Calculations on an O atom (bonded to 2 Ga and 1 Zn; 3.55 Å from the defect) at an O vacancy (charge +2; the missing O was bonded to 1 Ga and 3 Zn; nearest metals Ga at 2.1 Å, Zn at 2.7 Å, Zn at 2.8 Å, Zn at 2.9 Å and Ga at 3.2 Å) in amorphous Ga-Zn-O with Ga:Zn = 1:1 with r2SCAN (remark: not checked against measurements; a learned potential made the glass; includes a lasting rearrangement of the glass; without the cell's charged background, about 0.2 eV higher per unit of positive charge; with the core hole its sign may differ) yield an initial-state ΔBE(O 1s) vs. the O mean in the defect-free film of 0.09 eV and an O 1s binding energy shift without final-state effects, relative to the same atom in the absence of the defect of 0.01 eV.

Calculations on dissociative electron capture by gaseous TiF4(CO) to form the TiF4⁻ anion and neutral CO with CCSD(T)//ωB97X-D3(BJ) (remark: not checked against measurements) yield a thermochemical threshold at 0 K of -1.50 eV.

Calculations on a C–Ga defect pair (C_O–Ga_Al) in α-aluminum oxide (charge 0, spin 1, about C1 symmetry, nucleus: Ga with 1 C at 1.90 Å and 5 O at 1.90 to 2.11 Å, part of the defect, 1.9 Å from the atom with the most spin) with HSE06 yield a nuclear quadrupole coupling constant (NQCC) of gallium-69 of -45.4 MHz, an EFG asymmetry parameter η of 0.31, a site spin magnetisation (Voronoi-cell integration) of 0.025 electrons, a l = 0 projected spin population in the atom's PAW sphere of -0.004 electrons, a p-projected spin magnetization within the atom's PAW sphere of 0.004 electrons and a d-projected spin magnetization within the atom's PAW sphere of 0.020 electrons.

Calculations on the gas-phase dissociative electron attachment e⁻ + MgPhCl → MgPh + Cl⁻ with B2GP-PLYP-D3(BJ)//ωB97X-D3(BJ) (remark: not checked against measurements) yield a thermochemical threshold at 0 K of 1.25 eV.

With rev-vdW-DF2, we obtain for Al(CH3)3 adsorbed on Rh(211) precovered with 7.5 CH3 per nm² (1.07 nm² cell) (remark: an adsorbed state may be short-lived; it may split as it lands) an intra-adsorbate Al–C bond length of 1.97 angstrom.

With HISS, we obtain for a near-interfacial As vacancy in the HfO2/GaAs(001) heterostructure (Ga-terminated substrate) (interface 1 (HfO2 on the upper cation-terminated (001) face of GaAs), 7.6 Å into GaAs, bonded to 4 Ga) (remark: one site in one model; the defect moves or rebonds away from this site; the same calculation in HSE06 missed its lab check) an Et − Ev (-1/-3), GaAs of 1.27 eV.

Calculations on the etch step (*O)SiF3 + H2O(g) → *OH + SiF3(OH)(g) (H2O breaking the last Si-O back bond; once the site has reacted with 2 HF) on (10-10) face of α-quartz SiO2 carrying 7.6 vicinal silanol groups per nm² (in-plane cell area of 1.31 nm²) with HSE06-D3(BJ)//r²SCAN+rVV10 (remark: not checked against measurements) yield a pre-reaction adsorption energy (negative = favorable) of -0.67 eV, a reaction energy from separated reactants to separated products of 0.15 eV, a reaction energy E_rxn (separated reactants to separated products, best of the sites sampled) of 0.07 eV, an energy of the adsorbed products relative to the separated reactants of -0.62 eV and a desorption energy of the gas-phase product of 0.77 eV.

Calculations on Mg-doped GaSb (F-43m, 6.25% of Ga sites substituted, 1.1×10²¹ cm⁻³) (neutral dopant repeated periodically, cell clamped at the dopant-free r2SCAN+rVV10 lattice, SO coupling ignored) with LAK on r²SCAN geometries (remark: the same calculation in HSE06 missed its lab check) yield an optical band gap widening of 0.728 eV, a hole optical effective mass of 0.376 m_0 and an unscreened plasma energy ħω_p of 2.01 eV.

With r²SCAN+rVV10, we obtain for AlEt3 adsorbed on W(110), with half a layer of O in threefold hollows (2×1) (adsorbed as the whole molecule, 0.88 per square nanometre) (remark: at best metastable, as a reacted form is lower in r2SCAN+rVV10) a shortest bond length between an C atom of the adsorbate and an W atom of the surface of 2.46 angstrom, a shortest bond length between an H atom of the adsorbate and an W atom of the surface of 1.97 angstrom, a shortest bond length between an Al atom of the adsorbate and an O atom of the surface of 1.89 angstrom, a largest change in Al-C bond length on adsorption of 0.160 angstrom and a largest change in C-H bond length on adsorption of 0.055 angstrom.

Calculations on a surface O atom (bonded to H and Hf, and to Ru of the adsorbate; 0.1 Å above the adsorbate-free surface's top heavy atom) beside the adsorbed product of the step Ru(dmbd)(CO)3 → Ru(dmbd)(CO)2* + CO (dmbd = 2,3-dimethylbutadiene) on hydroxylated monoclinic HfO2 (-111) facet with 2.3 terminal OH and 2.3 μ-OH groups per nm² (surface coverage 0.76 nm⁻²) with r²SCAN ΔSCF on r²SCAN+rVV10 geometries (remark: its lab check passed, but had no case like this; the product may have lower forms) yield a binding energy Eb of the oxygen 1s level with respect to the vacuum level of the surface without adsorbates (calibrated to one measured line) of 536.33 eV, a binding energy offset of the oxygen 1s photoemission peak from the substrate's own peak of 1.13 eV, an initial-state O 1s chemical shift referenced to the substrate signal of 0.46 eV and a ΔBE_final(O 1s) vs. substrate peak of 0.67 eV.

With r2SCAN, we obtain for one excess Y atom in hydrogenated a-SiCN at 21 at.% H (charge state q = +3, lowest-energy site per supercell, averaged over supercells) (remark: the glass is a bond-switching model; the guest binds to a flaw of the glass in some cells) a net atomic charge of Y from Bader analysis of 2.15 e and a M_tot of 0.0 Bohr magnetons.

Calculations on the reaction La-O + HBr → La-Br + H-O of one molecule with one La-O bond in amorphous La2O3 network (one site selected for a low-lying product, d(La–O) = 2.36 Å, ∠La–O–La = 105° and 114° involving this bond, attacked La with 6 O neighbors, leaving O with 3 La) with r²SCAN+rVV10 (remark: this method missed its lab check on reaction energies; a learned potential made the glass; other bonds change too; the search is unsure in glasses with a metal; the molecule falls apart with no barrier; the attacked bond doesn't fully break) yield a reaction free energy (25 °C, 1 bar of each gas) of -2.28 eV, a reaction free energy (400 °C, 1 bar of each gas) of -1.70 eV and a reaction free energy (900 °C, 1 bar of each gas) of -0.95 eV.

Calculations on a Ti–Y defect pair (Ti_Al–Y_Al) in aluminum nitride (charge -1, spin 1, about Cs symmetry, nucleus: Al with 4 N at 1.81 to 1.92 Å, 3.32 Å from the atom with the most spin, mean of 2 alike) with DD-PBE0 on HSE06 geometries (remark: the isotropic part lacks core polarization) yield a ²⁷Al isotropic hyperfine coupling constant of 8.97 MHz and a b(²⁷Al) = (A∥ − A_iso)/2 of 0.64 MHz.

Calculations on Si incorporated on the O sublattice (Si_O) in magnesium aluminate spinel with r2SCAN (remark: this charge state isn't settled) yield a minimum Si–Mg interatomic distance in charge state 0 of 2.35 angstrom, a magnitude of the Si displacement from its lattice site for defect charge 0 of 0.59 angstrom, a minimum Si–Al interatomic distance in charge state -1 of 2.28 angstrom, a magnitude of the Si displacement from its lattice site for defect charge -1 of 0.53 angstrom, a minimum Si–Al interatomic distance in charge state -2 of 2.23 angstrom and a magnitude of the Si displacement from its lattice site for defect charge -2 of 0.46 angstrom.

With HSE06, we obtain for Au at a substitutional site (Au_Ge) in germanium (at the measured lattice, charge -2, spin 1/2, about Cs symmetry, nucleus: Ge with 3 Ge at 2.43 to 2.46 Å and 1 Au at 2.45 Å, with the most spin) (remark: sensitive to the k-mesh; rough, as it's sensitive to the k-mesh; the isotropic part lacks core polarization) a ⁷³Ge isotropic HF parameter a of -93.9 MHz and a ⁷³Ge dipolar hyperfine constant T (A∥ = a_iso + 2T) of -10.1 MHz.

With binary-encounter-Bethe (BEB) theory on G0W0 levels//ωB97X-D3(BJ), we obtain for gaseous AsFCl (name: chlorofluoroarsenic) (remark: not checked against measurements) a total electron-impact ionization cross section Q_ion(70 eV) of 7.96 Å², a total electron-impact ionization cross section Q_ion(100 eV) of 7.78 Å², a total electron-impact ionization cross section Q_ion(200 eV) of 6.21 Å², a total electron-impact ionization cross section Q_ion(500 eV) of 3.68 Å² and a total electron-impact ionization cross section Q_ion(1000 eV) of 2.23 Å².

With ωB97M-V/C-PCM//B3LYP-D4, we obtain for the aqueous cleavage of the Ti-N bond of Ti(NH2)3-NHTi(NH2)3 (a cluster model of a nitrogen-rich nitride of Ti) by H3PO4 (3 further explicit waters, etchant at 1 mol/L, a path on which the metal first binds the new group) (remark: this method missed its lab check; the change with temperature is unreliable; the metal has fewer neighbors than in many solids, so may react far more easily than its film; the metal may hold too few waters; ωB97M-V's barriers on metals are below measured ones; forms with a further bridge, which can be much lower, were left out) a log10 of the Eyring rate constant per bond (s⁻¹) at 80 °C and 1 M etchant of 5.7 and a log10 of the Eyring rate constant per bond (s⁻¹) at 160 °C and 1 M etchant of 7.1.

Calculations on Mn on B's site in cubic BAs in F-43m (with the pure elements as reservoirs) with HSE06 (remark: a hybrid suits this metal reservoir poorly; not checked against measurements) yield a formation energy with the Fermi level at midgap of 2.07 eV, a lowest-formation-energy charge state at midgap of -1 e, an energy of formation for net charge +1 with the electron chemical potential at the VBM of 2.11 eV, an energy of formation for net charge 0 with the electron chemical potential at the VBM of 2.28 eV and an energy of formation for net charge -1 with the electron chemical potential at the VBM of 2.98 eV.

Calculations on P incorporated on the Te sublattice (P_Te) in cadmium telluride (charge -1, atom: Cd with 1 P at 2.51 Å and 3 Te at 2.90 Å, 2.5 Å from the defect) with r²SCAN ΔSCF (remark: such values missed their lab check, which had only other elements) yield a change in cadmium 3d binding energy from its perfect-crystal value of -0.57 eV, an initial-state contribution to the Cd 3d core-level shift relative to the perfect crystal of -0.54 eV and a final-state contribution to the Cd 3d core-level shift relative to the perfect crystal of -0.03 eV.

Calculations on the reaction Co(acac)2* → Co(acac)* + acac* on Si-terminated CoSi2(111) precovered with 2.7 N(CH3)2 per nm² (1.49 nm² cell, acac: acetylacetonate) with RPBE//rev-vdW-DF2 (remark: the top lies below the separated reactants or products) yield an energy of the activated complex relative to the reactant in the gas phase of 0.96 eV and a ΔEa,app (covered − clean), with gas-phase reference states of -0.08 eV.

Calculations on an In atom (bonded to 6 O at 2.05 to 2.49 Å) in amorphous In-Ga-O with In:Ga = 1:2 (quenched, defect-free, sample ID 6) with r²SCAN with semicore states (remark: such values missed their lab check, which had only other elements; a learned potential made the glass) yield an indium-115 quadrupolar coupling C_Q of -157 MHz.

With RPBE//rev-vdW-DF2, we obtain for CH3CH2I* → C2H5* + I* on Ir(111) already carrying 7.8 × 10¹⁴ CO/cm² (A = 1.03 nm²) (remark: the layer rearranges into a higher form than its reference, and a lower one may exist; the barrier may be too high, as the path starts above the reactants' lowest state; further bonds break past the saddle) an ETS − E(separately adsorbed products) of 1.41 eV.

Calculations on the first transition state in the aqueous cleavage of the Ge-Ge bond of Ge(GeH3)(OH)2-GeH3 (a cluster model of germanium) by F⁻ (no further explicit waters, etchant at 1 mol/L, associative path; at this point: Ge-F forms) with B3LYP-D4/C-PCM yield a d(Ge–Ge) for the bond to the leaving group of 2.443 angstrom, an imaginary frequency magnitude of 61 cm⁻¹, a forming Ge–F bond distance of 2.709 angstrom and a ∠(incoming group···central atom–leaving group) of 80 deg.

With PBEsol on r²SCAN geometries, we obtain for Ti diffusing by the vacancy mechanism in iridium monosilicide in #62 (Ir sublattice, paired with V_Ir, lattice parameters b < a < c) (remark: the same calculation in r2SCAN missed its lab check; an upper bound) an activation energy of diffusion at a fixed vacancy concentration of 3.06 eV.